Calculated properties

crystal  case  functional  result
third transition state in the aqueous cleavage of the Si-Ge bond of Si(OSiH3)3-GeH3 (a cluster model of SiGe under its native oxide) by HF2⁻  3 further explicit waters, etchant at 1 mol/L, associative path; at this point: 2 H transfers  B3LYP-D4/C-PCM  Si-Ge distance (bond to the leaving group) 4.305 Å; magnitude of the imaginary frequency 944 cm-1
first intermediate in the aqueous cleavage of the Si-Ge bond of Si(GeH3)2(OH)-GeH3 (a cluster model of SiGe) by F⁻  3 further explicit waters, etchant at 1 mol/L, associative path; at this point: adduct  B3LYP-D4/C-PCM  Si-Ge distance (bond to the leaving group) 2.526 Å; Si-F distance (new bond) 1.823 Å; angle between the new bond and the bond to the leaving group 175 degrees
first TS of Si-Ge cleavage (SiGe cluster model SiH(GeH3)2-GeH3, etching species F⁻, aqueous)  3 further explicit waters, etchant at 1 mol/L, associative path; at this point: Si-F forms  B3LYP-D4/C-PCM  Si-Ge distance (bond to the leaving group) 2.387 Å; magnitude of the imaginary frequency 96 cm-1; Si-F distance (forming bond) 2.185 Å; angle between the forming bond and the bond to the leaving group 81 degrees
second transition state in the aqueous oxidation of the Si-Ge bond of SiH3-GeH3 (a cluster model of SiGe) by HO2⁻  3 further explicit waters, etchant at 1 mol/L, multistep oxidation; at this point: Ge-O forms, Si-Ge breaks and O-O breaks  B3LYP-D4/C-PCM  Si-Ge distance (bond to the leaving group) 2.579 Å; magnitude of the imaginary frequency 388 cm-1